[HSE06] A-lanthana, substitutional silicon on the lanthanum site (Si_La), charge 0, spin 1/2, about Cs symmetry, nucleus: La with 7 O at 2.35 to 2.76 Å, 4.06 Å from the atom with the most spin, mean of 2 alike (remark: hardly checked against measurements for such a metal; this charge is never the stable one; probably depends on the cell's size; the orbital term is left out, and may be large; the isotropic part lacks core polarization): isotropic ¹³⁹La hyperfine coupling a = 12.9 MHz, axial ¹³⁹La hyperfine coupling b (A∥ = a + 2b) = -0.23 MHz